N on O's site in amorphous In-Zn oxide (In:Zn = 1:5), at an O site originally bonded to Zn at 2.00 Å, Zn at 2.11 Å, In at 2.15 Å, In at 2.21 Å by DD-PBE0 (remark: a learned potential made the glass; not checked against measurements, and a related check on crystals missed; a single hole may be bound too weakly; one site in one model) -> effective electron–electron correlation energy U -0.21 eV
an interstitial O2 molecule in amorphous In-Zn oxide (In:Zn = 1:3), at a site beside a void where it rests at charge 0 as a triplet O2 molecule, with O bonded to no metal, and O bonded to Zn at 2.27 Å by r²SCAN (remark: a learned potential made the glass; not checked against measurements, and a related check on crystals missed; one site in one model; includes a lasting rearrangement of the glass) -> effective electron–electron correlation energy U 0.57 eV
V_Ge near the SiO$_{2}$/Si$_{0.75}$Ge$_{0.25}$(001) interface with Si$_{0.75}$Ge$_{0.25}$ coherently strained to Si, 2.1 Å into Si$_{0.75}$Ge$_{0.25}$ from interface 1, local environment 1 Ge + 3 Si by HSE (remark: one site in one model; the defect moves or rebonds away from this site; includes a wider rearrangement of the stack; a lower state of another sort isn't counted; this method missed its lab check) -> spacing of the (q/q−1) and (q+1/q) charge transition levels, U_eff = ε(q/q−1) − ε(q+1/q), at q = 0 1.04 eV, spacing of the (q/q−1) and (q+1/q) charge transition levels, U_eff = ε(q/q−1) − ε(q+1/q), at q = -1 -0.06 eV
interstitial O$_{2}$ molecule in 1:4:1 amorphous In-Ga-Zn oxide (ratio In:Ga:Zn), void-adjacent site where it sits as triplet O$_{2}$ in charge state 0, one O not bonded to any metal, the other bonded to In at 2.62 Å by HISS (remark: a learned potential made the glass; not checked against measurements, and a related check on crystals missed; one site in one model; includes a lasting rearrangement of the glass) -> effective electron–electron correlation energy U 0.74 eV
substitutional N on the O site in amorphous Ga-Zn-O (Ga:Zn = 2:1), 3-fold O site, pre-defect distances 1.81/1.88 Å to Ga and 1.99 Å to Zn by r²SCAN (remark: a learned potential made the glass; not checked against measurements, and a related check on crystals missed; a single hole may be bound too weakly; one site in one model) -> effective electron–electron correlation energy U 0.87 eV
O vacancy near the amorphous HfO$_{2}$/amorphous Al$_{2}$O$_{3}$ interface, site in the amorphous HfO$_{2}$ film, 5.2 Å off interface 2, CN = 4 (Hf) by HISS (remark: one site in one model; the same calculation in HSE06 missed its lab check) -> spacing of the (q/q−1) and (q+1/q) charge transition levels, U_eff = ε(q/q−1) − ε(q+1/q), at q = 0 1.13 eV, spacing of the (q/q−1) and (q+1/q) charge transition levels, U_eff = ε(q/q−1) − ε(q+1/q), at q = -1 0.34 eV
extra O atom at an interstitial site near the amorphous HfO$_{2}$/amorphous InGaZnO$_{4}$ interface, charge-dependent bonding (+2: 3 Hf + 1 O, -2: 3 Hf), 3.9 Å within a-HfO$_{2}$ from interface 1 by r²SCAN (remark: one site in one model; not converged with the cell's size; the same calculation in HSE06 missed its lab check) -> spacing of the (q/q−1) and (q+1/q) charge transition levels, U_eff = ε(q/q−1) − ε(q+1/q), at q = +1 0.80 eV, spacing of the (q/q−1) and (q+1/q) charge transition levels, U_eff = ε(q/q−1) − ε(q+1/q), at q = 0 0.81 eV
N occupying the oxygen site in amorphous 1:1:4 In-Ga-Zn oxide, averaged over sites by HSE (remark: a learned potential made the glass; not checked against measurements, and a related check on crystals missed; a single hole may be bound too weakly) -> effective electron–electron correlation energy U 0.22 eV
interstitial O in amorphous In-Ga-Zn oxide (In:Ga:Zn = 2:1:2), at a site where it rests at charge 0 as a peroxide ion, with O bonded to Ga at 1.98 Å, In at 2.24 Å, and O bonded to Zn at 1.95 Å, Zn at 1.99 Å by r²SCAN (remark: a learned potential made the glass; not checked against measurements, and a related check on crystals missed; a single hole may be bound too weakly; one site in one model; a lower form of another sort isn't counted; the holes would rather be in the valence band) -> effective electron–electron correlation energy U -0.89 eV
interstitial O$_{2}$ molecule in 3:2:1 amorphous In-Ga-Zn oxide (ratio In:Ga:Zn), site: beside a void, species at charge 0: triplet O$_{2}$, metal bonds: Zn at 2.36 Å for one O, none for the other O by HSE06 (relaxed in HSE06) (remark: a learned potential made the glass; not checked against measurements, and a related check on crystals missed; one site in one model) -> effective electron–electron correlation energy U 0.05 eV
interstitially incorporated H close to where the SiO$_{2}$ film meets the Si(001) substrate in model 2, d = 0.1 Å into Si from interface 2, 2-fold Si coordination for q = +1, 1-fold for q = -1 by HSE (remark: one site in one model; includes a wider rearrangement of the stack; this method missed its lab check) -> spacing of the (q/q−1) and (q+1/q) charge transition levels, U_eff = ε(q/q−1) − ε(q+1/q), at q = 0 0.23 eV
an interstitial O2 molecule in amorphous In-Ga-Zn oxide (In:Ga:Zn = 1:3:6), at a site beside a void where it rests at charge 0 as a triplet O2 molecule, with O bonded to no metal, and O bonded to no metal by r²SCAN (remark: a learned potential made the glass; not checked against measurements, and a related check on crystals missed; one site in one model) -> effective electron–electron correlation energy U -0.08 eV